Calculated properties

clean amorphous Al2O3 surface, one impact of a neutral 35 eV Ar atom, perpendicular impact aimed 0.1 Å from the highest Al atom, trajectory 0.10 Å from an Al lying 0.5 Å below the top and 1.69 Å from an O at the top, slab temperature 0 K, depth increasing into the slab from zero at the host's highest atom, negative above it
functional: r2SCAN molecular dynamics
remark: one trajectory, not a mean; a learned potential made the glass
projectile depth after 71.3 fs: -0.94 Å
projectile depth after 95.1 fs: -1.29 Å
projectile depth after 120.7 fs: -1.67 Å

reconstructed β-Si3N4(0001) without any termination, one impact of a neutral 25 eV O atom, normal incidence, impact parameters 1.78 Å to N (0.8 Å deep) and 0.46 Å to Si (1.9 Å deep), slab at 0 K, depth measured from the topmost host atom, positive inward
functional: r2SCAN molecular dynamics
remark: one trajectory, not a mean
projectile depth after 0.5 fs: -1.66 Å
projectile depth after 4.1 fs: -1.03 Å
projectile depth after 7.7 fs: -0.40 Å
projectile depth after 11.3 fs: 0.23 Å
projectile depth after 15.6 fs: 0.86 Å
projectile depth after 16.2 fs: 0.91 Å

monolayer of MoS2, one impact of a neutral 50 eV Ar atom, incident at 55° from the normal, on a line that passes 1.18 Å from S at the top and 1.53 Å from S at the top, slab at 0 K, depths below the host's highest atom, negative above it
functional: r2SCAN molecular dynamics
remark: one trajectory, not a mean
projectile depth after 0.8 fs: -3.60 Å
projectile depth after 5 fs: -3.23 Å
projectile depth after 9.2 fs: -2.86 Å
projectile depth after 13.4 fs: -2.49 Å
projectile depth after 17.6 fs: -2.12 Å
projectile depth after 21.9 fs: -1.76 Å

W(100) without adsorbates, one impact of a neutral 25 eV He atom, incident at 90° to the surface plane, undeflected path 1.86 Å from one W and 1.91 Å from a second, both in the topmost layer, target temperature 0 K, depth increasing inward from the highest host atom
functional: r2SCAN molecular dynamics
remark: one trajectory, not a mean
projectile depth after 0.4 fs: -2.97 Å
projectile depth after 2.3 fs: -2.32 Å
projectile depth after 4.1 fs: -1.67 Å
projectile depth after 6 fs: -1.02 Å
projectile depth after 8 fs: -0.37 Å
projectile depth after 10 fs: 0.27 Å

(2×1)-O phase on Mo(110), with half a monolayer of O in threefold hollow sites, one impact of a neutral 15 eV Ar atom, normal incidence, aimed at a point 0.1 Å from the middle of the widest gap between the top atoms, trajectory passing 1.57 Å from a Mo atom 0.1 Å below the top and 1.60 Å from a Mo atom 0.1 Å below the top, slab at 0 K, depth measured down from the host's highest atom, negative above it
functional: r2SCAN molecular dynamics
remark: one trajectory, not a mean
projectile depth after 1.3 fs: -3.86 Å
projectile depth after 8.9 fs: -3.21 Å
projectile depth after 16.6 fs: -2.56 Å
projectile depth after 24.5 fs: -1.91 Å
projectile depth after 33.1 fs: -1.27 Å
projectile depth after 40 fs: -0.91 Å

H-passivated 2×1 Si(100) surface with each dimer atom capped by a single H, one impact of a neutral 5 eV H atom, perpendicular incidence, path 1.92 Å from one Si lying 1.2 Å below the top and 0.14 Å from a second Si lying 2.5 Å below the top, slab temperature 0 K, depths referenced to the highest host atom, positive downward
functional: r2SCAN molecular dynamics
remark: one trajectory, not a mean
projectile depth after 0.3 fs: -2.36 Å
projectile depth after 2.3 fs: -1.73 Å
projectile depth after 4.3 fs: -1.10 Å
projectile depth after 6.3 fs: -0.47 Å
projectile depth after 8.3 fs: 0.16 Å
projectile depth after 10.3 fs: 0.79 Å

Si0.5Ge0.5(100)-2×1 passivated with one chlorine atom per dimer atom, one impact of a neutral 50 eV Ar atom, incidence 0° from the normal, target 0.1 Å from the outermost atom, Cl, straight path 0.10 Å from Cl elevated 2.0 Å above the top and 0.75 Å from Ge at the top, T_slab = 0 K, at the projectile's maximum-force instant
functional: r2SCAN molecular dynamics
remark: the slab is thin for this impact; one trajectory, not a mean
signed depth of the projectile from the uppermost host atom (positive downward): -3.14 Å

Cl-passivated 2×1 Ge(100) surface with each dimer atom capped by a single Cl, one impact of a neutral 50 eV Ar atom, normal incidence, aimed at a point 0.1 Å from the middle of the widest gap between the top atoms, trajectory passing 0.09 Å from a Ge atom 2.6 Å below the top and 1.91 Å from a Ge atom 4.0 Å below the top, slab at 0 K, depth measured down from the host's highest atom, negative above it
functional: r2SCAN molecular dynamics
remark: the slab is thin for this impact; one trajectory, not a mean
projectile depth after 26.1 fs: -0.60 Å
projectile depth after 30.3 fs: 0.05 Å
projectile depth after 41.2 fs: 1.37 Å
projectile depth after 88.9 fs: -0.47 Å
projectile depth after 131 fs: -2.33 Å
projectile depth after 174.7 fs: -4.26 Å